Calculated properties

ωB97X-D3(BJ) predicts that the transition state of the gas-phase ligand exchange Ti(N(CH3)2)3Cp + AlCl3 → Ti(N(CH3)2)2CpCl + Al(N(CH3)2)Cl2 (singlet path) has a Al-N distance (forming bond) of 1.82 Å and a Al-N Mayer bond order (forming bond) of 0.94.
ωB97X-D3(BJ) gives the product complex of the gas-phase ligand exchange Nb(N(CH3)2)5 + Al(CH3)3 → Nb(N(CH3)2)4(CH3) + Al(N(CH3)2)(CH3)2 (singlet) a Al-N distance (bond that the reaction forms) of 1.94 Å and a Al-N Mayer bond order (bond that the reaction forms) of 0.62.
ωB97X-D3(BJ) predicts that the gas-phase ligand exchange AlH(CH3)2 + Al(N(CH3)2)3 → AlH(N(CH3)2)(CH3) + Al(N(CH3)2)2(CH3) has a Al-N distance (new bond in the first product) of 1.78 Å, a Al-N Mayer bond order (new bond in the first product) of 1.17, a Hirshfeld charge on the Al in the first product of 0.53 e, a Al-C distance (new bond in the second product) of 1.95 Å, a Al-C Mayer bond order (new bond in the second product) of 1.10 and a Hirshfeld charge on the Al in the second product of 0.57 e.
ωB97X-D3(BJ) gives the gas-phase ligand exchange AlH(CH3)2 + Si(CH3)3(N(CH3)2) → AlH(N(CH3)2)(CH3) + Si(CH3)4 a Al-N distance (new bond in the first product) of 1.78 Å, a Al-N Mayer bond order (new bond in the first product) of 1.17, a Hirshfeld charge on the Al in the first product of 0.53 e, a Si-C distance (new bond in the second product) of 1.88 Å, a Si-C Mayer bond order (new bond in the second product) of 1.12 and a Hirshfeld charge on the Si in the second product of 0.39 e.
B3LYP-D4/C-PCM gives the intermediate (IM) on the aqueous-phase pathway for Al–N bond breaking by H3PO4 in the Al(NH2)2(NH3)-NHAl(NH2)2(NH3) cluster model of AlN (3 further explicit waters, etchant at 1 mol/L, a path on which the metal first binds the new group; at this point: with the bond whole and a new group other than water on the metal) a Al-N distance (bond to the leaving group) of 1.996 Å.
B3LYP-D4/C-PCM gives the intermediate in the aqueous cleavage of the Al-N bond of Al(NH2)2(NH3)-NHAl(NH2)2(NH3) (a cluster model of AlN) by HF with H3O⁺ (3 further explicit waters, etchant at 1 mol/L, its parts already together, a path on which the metal first binds the new group; at this point: with the bond whole and a new group other than water on the metal) a Al-N distance (bond to the leaving group) of 2.005 Å.